AlN, complex of a calcium-for-aluminum substitution and a lithium-for-aluminum substitution (Ca_Al–Li_Al), charge -2, spin 1/2, about Cs symmetry, nucleus: Al with 4 N at 1.86 to 1.90 Å, 4.5 Å from the atom with the most spin, mean of 2 alike | hybrid DFT (HSE06) | ²⁷Al CQ: 2.99 MHz | nuclear quadrupole coupling asymmetry η: 0.23 | N↑ − N↓ in the atom's Voronoi cell: 0.003 electrons | integrated p spin density inside the atomic PAW sphere: 0.002 electrons | d contribution to the site's PAW-sphere spin magnetisation: 0.001 electrons